DFT results

Formula, Space group, System, Functional, Remark, Result
K2AuBr4, P4/mmm, "neutral Au-on-Br antisite, 28-atom cell", PBEsol, -, N(E) within ~0.4 eV of EF 0.171 states/eV per atom
quadruple perovskite GdMn₄Cu₃O₁₂, -, "Cu_Mn (q = 0), 40-atom host supercell", PBEsol, -, N(E) within ~0.4 eV of EF 0.255 states/eV per atom; near-EF spin polarization -13.15 %; total magnetic moment per cell 30 Bohr magnetons; maximum atom-resolved spin moment 6.902 Bohr magnetons
Ni2Ge, P63/mmc, "Pd substituting for Ni (11-fold site), 1 in 24", PBEsol, -, N(E) within ~0.4 eV of EF 0.574 states/eV per atom
epsilon-TiO, -, "Rh_Ti (3-fold site), on 1 of 18 sublattice sites", GFN1-xTB (tight binding), -, N(E) within ~0.4 eV of EF 1.309 states/eV per atom
La₄GeP₂Se, P2/m, "V_La (q = 0) (next to 2 Ge, 3 P and 1 Se), 32-atom host supercell", HSE06, -, N(E) within ~0.4 eV of EF 0.302 states/eV per atom
Ti₂MoAl₅ intermetallic, P4/mmm, "V_Mo (q = 0), 32-atom host supercell", HSE06, -, N(E) within ~0.4 eV of EF 0.376 states/eV per atom
NbMoS₂Se₂, Imm2, -, rVV10, -, N(E) within ~0.4 eV of EF 0.405 states/eV per atom
IrZnIn₂ intermetallic, P6₃/mmc, -, r2SCAN, -, N(E) within ~0.4 eV of EF 0.219 states/eV per atom
CaMgCu intermetallic, Pbcm, "In_Mg, on 1 of 8 sublattice sites", r2SCAN, -, N(E) within ~0.4 eV of EF 0.480 states/eV per atom
ScCu₉In₂ intermetallic, C2/m, "Cu_In (q = 0), 36-atom host supercell", PBEsol, -, N(E) within ~0.4 eV of EF 0.475 states/eV per atom
RhNiSi2, P4mm, -, PBEsol, -, N(E) within ~0.4 eV of EF 0.388 states/eV per atom
Mg₂LaCo₉ intermetallic, R3̄m, "Fe_Co (6-fold site), 3.7% Fe doping", r2SCAN, -, N(E) within ~0.4 eV of EF 0.929 states/eV per atom; near-EF spin polarization -68.10 %; total magnetic moment per cell 41.69 Bohr magnetons; maximum atom-resolved spin moment 2.643 Bohr magnetons
YbPdTl intermetallic, P31m, -, HSE06, -, N(E) within ~0.4 eV of EF 0.407 states/eV per atom
WVS3Se, P3m1, "neutral V vacancy (next to 3 S and 3 Se), 36-atom cell", vdW-DF, "doubtful: the cells may differ in a second way, such as a distortion that only some of them made, so their differences needn't come from the stated change", N(E) within ~0.4 eV of EF 0.300 states/eV per atom; near-EF spin polarization -3.67 %; total magnetic moment per cell 2.9 Bohr magnetons
indium sulfide In₅S₈, I4̄m2, -, HSE06, -, N(E) within ~0.4 eV of EF 0.647 states/eV per atom
Nb4Mo3Rh, Pmmm, "Sc substituting for Nb (next to 4 Mo and 4 Rh), 1 in 16", rev-vdW-DF2, -, N(E) within ~0.4 eV of EF 0.678 states/eV per atom